{"formula": "ordered Ge1.5Si1.5N4", "sg": "P-6, hexagonal", "case": "S_{N} (next to 1 Ge and 2 Si), 1 out of 24", "xc": "WC", "remark": "doubtful: it includes the strain energy of another functional's geometry", "ΔE_sub [eV]": 3.91}
{"formula": "Ga4AlP5", "sg": "Cm", "case": "neutral P vacancy (site 4 of 5), 30-atom cell", "xc": "PBE", "computed max. energy gap near EF [eV]": 0.887, "computed energy gap between occupied and unoccupied states [eV]": 0.000}
{"formula": "CaCl2", "sg": "Fm-3m, cubic", "case": "(1 1 1) facet, 7.6 Å thin film", "lab value": "bulk CaCl2 (Pnnm): band gap 10.5 eV (single crystal, XPS and quantum yield)", "xc": "PW91", "computed energy gap [eV]": 5.16}
{"formula": "ordered Hf0.5Zr0.5SiO4", "sg": "I-4m2, tetragonal", "xc": "r2SCAN", "computed energy gap [eV]": 5.23}
{"formula": "In3PAsSb", "sg": "Pm, monoclinic", "case": "As_{In}^0 (site 1 of 6), 24-atom cell, μi = μi(pure element)", "xc": "LDA", "remark": "doubtful: it includes the strain energy of another functional's geometry", "defect formation energy [eV]": 1.37}
{"formula": "beta′-CuZn", "case": "In_{Zn}, 1 out of 16", "xc": "PBE", "ΔE_sub [eV]": 0.54}
{"formula": "Ti2Ni2Cu2Al9", "sg": "P3m1", "case": "Co substituting for Ni (next to 8 Al and 3 Ti), 16.7% Co", "xc": "LDA", "D(E) averaged from about 0.4 eV below to about 0.4 eV above EF [states/eV per atom]": 0.464}
{"formula": "ordered Cd0.25Mg0.25Zn0.5S", "sg": "P3m1, trigonal", "case": "Mg_{S}^0 (next to 1 Mg and 3 Zn), 32-atom cell, μi = μi(pure element)", "xc": "MACE-MPA-0 (machine-learned potential)", "defect formation energy [eV]": 3.81}